Calculations on a Si atom (bonded to 3 O at 1.62 to 1.65 Å and 1 C at 1.83 Å; bonded to the added C; 3.2 Å into the amorphous SiO2 from the interface) at a Si dangling bond (backed by three O) with added CH3 (charge 0; 2.8 Å into the amorphous SiO2 from the interface) in a stack of SiO₂/Si(001) stack with DFT-HSE06 (remark: one small model of the interface) yield an intrinsic-atomic-orbital (IAO) charge of Si (ground state) of 1.69 e.
With DFT-HSE06, we obtain for a Si atom (bonded to 4 O at 1.61 to 1.64 Å; 4.3 Å from the defect's centre; 2.5 Å into the amorphous SiO2 from the Si/SiO2 interface at the channel's lower face) at interstitial H (charge -1; 1.8 Å into the amorphous SiO2 from the SiO2/Hf0.5Zr0.5O2 interface nearest the channel's lower face) in a stack of Hf₀.₅Zr₀.₅O₂/SiO₂ on a (001)-oriented silicon substrate (remark: one small model of the interface) an intrinsic-atomic-orbital (IAO) charge of Si (ground state) of 1.77 e.
With DFT-HSE06, we obtain for a Si atom (bonded to 3 O at 1.61 to 1.63 Å and 1 Si at 2.36 Å; 1.4 Å from the defect's centre; 3.5 Å into the amorphous SiO2 from the interface at the C face (000-1) of 4H-SiC) at an O vacancy (charge 0; 3.4 Å into the amorphous SiO2 from the interface at the C face (000-1) of 4H-SiC) in a stack of nitrided SiO2 on the polar faces of 4H-SiC (remark: one small model of the interface) an intrinsic-atomic-orbital (IAO) charge of Si (ground state) of 1.42 e.
Calculations on a Si atom (bonded to 3 Si at 2.34 to 2.43 Å; 2.1 Å from the defect's centre; 7.6 Å into the Si0.75Ge0.25 from the other interface) at a Si vacancy (charge -2; 7.6 Å into the Si0.75Ge0.25 from the interface) in a stack of fully strained Si₀.₇₅Ge₀.₂₅ epilayer on (001)-oriented silicon with DFT-HSE06 (remark: one small model of the interface) yield an intrinsic-atomic-orbital (IAO) charge of Si (ground state) of -0.10 e.
With DFT-HSE06, we obtain for a Si atom (bonded to 4 O at 1.56 to 1.69 Å; 2.9 Å from the defect's centre; 1.0 Å into the amorphous SiO2 from the interface) at an O vacancy with added Cl (charge +1; 0.1 Å into the amorphous SiO2 from the interface) in a stack of o-Hf₀.₅Zr₀.₅O₂(100) on a-SiO₂ (remark: one small model of the interface; the alloy is an ordered stand-in) an intrinsic-atomic-orbital (IAO) charge of Si (ground state) of 1.75 e.
Calculations on a Si atom (bonded to 3 N at 1.73 to 1.78 Å and 1 Si at 2.44 Å; 1.4 Å from the defect's centre; 4.8 Å into the amorphous Si3N4 from the interface at the N face (000-1) of Al0.25Ga0.75N) at an N vacancy (charge +1; 5.3 Å into the amorphous Si3N4 from the interface at the N face (000-1) of Al0.25Ga0.75N) in a stack of Si₃N₄ on the polar planes of Al₀.₂₅Ga₀.₇₅N with DFT-HSE06 (remark: one small model of the interface; includes a wider rearrangement of the stack) yield an intrinsic-atomic-orbital (IAO) charge of Si (ground state) of 1.13 e.
Calculations on a Si atom (bonded to 4 Si at 2.35 to 2.63 Å; 2.1 Å from the defect's centre; 1.0 Å into the Si0.5Ge0.5 from the interface) at a Si vacancy (charge -2; 2.1 Å into the Si0.5Ge0.5 from the interface) in a stack of fully strained Si₀.₅Ge₀.₅ epilayer on (001)-oriented silicon with DFT-HSE06 (remark: one small model of the interface) yield an intrinsic-atomic-orbital (IAO) charge of Si (ground state) of -0.07 e.
With DFT-HSE06, we obtain for a Si atom (bonded to 1 H at 1.47 Å, 1 N at 1.71 Å and 2 Si at 2.33 to 2.35 Å; bonded to the added H; 1.2 Å into the Si from the interface) at interstitial H (charge -1; 0.1 Å into the amorphous Si4O5N2 from the interface) in a stack of Si₄O₅N₂/Si(001) stack (remark: one small model of the interface) an intrinsic-atomic-orbital (IAO) charge of Si (ground state) of 0.57 e.
Calculations on a Si atom (bonded to 1 F at 1.57 Å, 1 O at 1.66 Å and 2 N at 1.69 to 1.74 Å; bonded to the added F; 3.4 Å into the amorphous Si2N2O from the interface) at a Si dangling bond (backed by two N and one O) with added F (charge 0; 3.2 Å into the amorphous Si2N2O from the interface) in a stack of Si2N2O on Si(001) with DFT-HSE06 (remark: one small model of the interface) yield an intrinsic-atomic-orbital (IAO) charge of Si (ground state) of 1.72 e.
With DFT-HSE06, we obtain for a Si atom (bonded to 4 O at 1.58 to 1.85 Å; 3.1 Å from the defect's centre; 2.2 Å into the amorphous SiO2 from the Si/SiO2 interface at the channel's lower face) at an O vacancy (charge +2; 2.6 Å into the amorphous SiO2 from the SiO2/HfO2 interface nearest the channel's lower face) in a stack of HfO2/SiO2 on Si(001) (remark: one small model of the interface; includes a wider rearrangement of the stack; atoms move off their sites) an intrinsic-atomic-orbital (IAO) charge of Si (ground state) of 1.78 e.